Calculated properties

At the PBEsol ΔSCF on r2SCAN+rVV10 geometries level, a surface Zr atom (bonded to 6 O, and to F of the adsorbate; 1.4 Å below the adsorbate-free surface's top heavy atom; one of 2 alike) beside intact adsorbed SiF4 on bare monoclinic ZrO2(-111) (coverage 0.75 per nm²) (remark: its lab check passed, but had no case like this; at best metastable, as a reacted form is lower; less sure for a transition metal in a compound) shows a XPS chemical shift of Zr 3d5/2 from the substrate component of 0.17 eV.